Computed values

rev-vdW-DF2 run on C_S adjacent to V_S in the same S plane, free-standing 2H-MoS2 single layer (remark: not checked against measurements) finished: formation energy when neutral (from graphite and α-S) = 6.61 eV
rev-vdW-DF2 run on Mo on W's site beside O on Se's site in free-standing monolayer 2H-WSe2 (remark: not checked against measurements) finished: formation energy when neutral (from bcc Mo, O2 gas, bcc W and solid Se) = -2.16 eV
HSE06 hybrid DFT run on Co_W with an adjacent S vacancy in freestanding single-layer 2H-WS2 (remark: a hybrid suits the metal reservoir poorly; a lower bound, as the guest's own compounds aren't counted; not checked against measurements) finished: E_f(q = 0), W-rich, μ_Co = μ(hcp Co) = 4.30 eV, E_f(q = 0), S-rich, μ_Co = μ(hcp Co) = 2.93 eV